{"formula": "Sr2TeBr2", "sg": "R-3m", "xc": "Boltzmann equation in r2SCAN+rVV10", "ratio of the best direction's lattice thermal conductivity to the worst's at 300 K by the Boltzmann equation in r2SCAN": 4.20, "lattice thermal conductivity in its worst direction at 300 K by the Boltzmann equation in r2SCAN [W/(m K)]": 0.74, "mean width of the phonons, as a share of their frequency, in r2SCAN with dispersion forces at 300 K [%]": 1.5, "mean lattice thermal conductivity at 300 K by the Boltzmann equation in r2SCAN [W/(m K)]": 2.31}
{"formula": "CaTa2N4", "sg": "Cmcm, orthorhombic", "xc": "r2SCAN meta-GGA", "volume [Å³ per atom]": 11.9}
{"formula": "15R-zinc sulfide", "sg": "R3m, rhombohedral", "xc": "r2SCAN meta-GGA", "net magnetic moment [μB per atom]": 0.00}
{"formula": "TlCa4O5", "sg": "I4/m, tetragonal", "xc": "r2SCAN+rVV10", "density [g/cm³]": 5.22, "energy above competing phases [meV/atom]": 47, "cohesive energy [eV/atom]": 5.29, "states at Fermi level [per eV per atom]": 0.08}
{"formula": "MgSnP2", "sg": "I-42d", "xc": "a model fitted to full electron-phonon transport (PBEsol, on bands fitted to HSE06's, with spin-orbit coupling)", "best power factor with holes, as a mean over directions, by a model fitted to full matrix elements [μW/(cm K²)]": 12}
{"formula": "antiperovskite Sc3InC", "sg": "Pm-3m, cubic", "xc": "r2SCAN, quasi-harmonic to first order", "mean linear thermal expansion at 300 K by r2SCAN [10⁻⁶/K]": 8.05, "mean linear thermal expansion from 300 to 1000 K by r2SCAN [10⁻⁶/K]": 9.0, "mean Grüneisen parameter at 300 K by r2SCAN": 1.29, "thermal pressure coefficient at 300 K by r2SCAN [MPa/K]": 2.47}
{"formula": "Nb5Ge4", "sg": "Pnma", "case": "(101) surface", "xc": "DFT (PBEsol)", "work function [eV]": 4.27}
{"formula": "ScPtIn", "sg": "P-62m", "xc": "r2SCAN meta-GGA", "resistivity at 300 K of a square wire 8 nm wide in r2SCAN [μΩ cm]": 36.9}
{"formula": "Y2Mo3Ge4", "sg": "P21/c, monoclinic", "case": "(011) surface", "xc": "r2SCAN meta-GGA", "work function [eV]": 3.49}
{"formula": "Lu2NS", "sg": "P63/mmc, hexagonal", "case": "(10-13) surface", "xc": "r2SCAN meta-GGA", "surface energy [J/m²]": 1.31}
{"formula": "tetragonal lead titanate", "xc": "r2SCAN meta-GGA", "formation energy [eV per atom]": -2.54, "experiment": "formation enthalpy = -286.5 kcal/mol (distorted CaTiO3 type, 298 K)"}
{"formula": "Sr2AuSb", "sg": "Fm-3m, cubic", "xc": "an independent-particle absorption spectrum (r2SCAN+rVV10, shifted to G0W0's gap)", "long-wave birefringence by independent particles": 0.000, "spread of the onset of absorption between polarisations [eV]": 0.00, "long-wave refractive index by independent particles": 4.26, "electronic permittivity by independent particles": 18.17, "theoretical height of the onset of absorption above the band gap [eV]": 0.13}